Compound & Space group & Theory & Result \\
\hline
CdBeSe2 & Pna21 & r2SCAN meta-GGA & mean Bader charge (Cd) 0.82 e; mean Bader charge (Be) 1.64 e; mean Bader charge (Se) -1.23 e \\
ScInTeSe & R3m, rhombohedral & r2SCAN+rVV10 & mean Bader charge (Sc) 1.73 e; mean Bader charge (In) 0.58 e; mean Bader charge (Te) -1.09 e; mean Bader charge (Se) -1.23 e \\
Eu5Pb3 & I4/mcm, tetragonal & r2SCAN meta-GGA & mean Bader charge (Eu) 1.11 e; mean Bader charge (Pb) -1.86 e \\
Tl2CuRhBr6 & Fm-3m, cubic & r2SCAN+rVV10 & mean Bader charge (Tl) 0.74 e; mean Bader charge (Cu) 0.73 e; mean Bader charge (Rh) 0.69 e; mean Bader charge (Br) -0.48 e \\
Sc3Co8Ga & R3m, rhombohedral & r2SCAN meta-GGA & mean Bader charge (Sc) 1.50 e; mean Bader charge (Co) -0.55 e; mean Bader charge (Ga) -0.09 e \\
C10H12N2O6S2 & P21/c, monoclinic & r2SCAN+rVV10 & mean Bader charge (C) -0.05 e; mean Bader charge (H) 0.32 e; mean Bader charge (O) -1.41 e; mean Bader charge (N) -0.83 e; mean Bader charge (S) 3.39 e \\
Cs2BaU2O7 & I4/mmm, tetragonal & r2SCAN+U & mean Bader charge (Cs) 0.84 e; mean Bader charge (Ba) 1.60 e; mean Bader charge (U) 2.79 e; mean Bader charge (O) -1.27 e \\
Fe2PtO6 & Pnnm, orthorhombic & r2SCAN+U & mean Bader charge (Fe) 1.96 e; mean Bader charge (Pt) 1.83 e; mean Bader charge (O) -0.96 e \\
Sr2MnCrN4 & Pmmn, orthorhombic & r2SCAN meta-GGA & mean Bader charge (Sr) 1.50 e; mean Bader charge (Mn) 1.25 e; mean Bader charge (Cr) 1.75 e; mean Bader charge (N) -1.50 e \\
TlGdP4O12 & C2/c, monoclinic & r2SCAN meta-GGA & mean Bader charge (Tl) 0.87 e; mean Bader charge (Gd) 2.37 e; mean Bader charge (P) 3.88 e; mean Bader charge (O) -1.56 e \\
La2Fe3Si5 & Ibam, orthorhombic & r2SCAN meta-GGA & mean Bader charge (La) 1.42 e; mean Bader charge (Fe) -0.15 e; mean Bader charge (Si) -0.47 e \\
Pd2AgSi4 & R-3m, rhombohedral & r2SCAN meta-GGA & mean Bader charge (Pd) -1.13 e; mean Bader charge (Ag) -0.02 e; mean Bader charge (Si) 0.57 e \\
Sr15Ca4Mg & P4/mmm, tetragonal & r2SCAN meta-GGA & mean Bader charge (Sr) 0.49 e; mean Bader charge (Ca) -1.35 e; mean Bader charge (Mg) -2.01 e \\
CaPdAgZn & R3m & r2SCAN meta-GGA & mean Bader charge (Ca) 1.41 e; mean Bader charge (Pd) -0.96 e; mean Bader charge (Ag) -0.57 e; mean Bader charge (Zn) 0.12 e \\
La6RuIr2Au & R3, rhombohedral & r2SCAN meta-GGA & mean Bader charge (La) 1.21 e; mean Bader charge (Ru) -1.82 e; mean Bader charge (Ir) -1.97 e; mean Bader charge (Au) -1.48 e \\
ScTiAg4Al2 & P4/mmm, tetragonal & r2SCAN meta-GGA & mean Bader charge (Sc) 1.55 e; mean Bader charge (Ti) 1.38 e; mean Bader charge (Ag) -1.14 e; mean Bader charge (Al) 0.82 e \\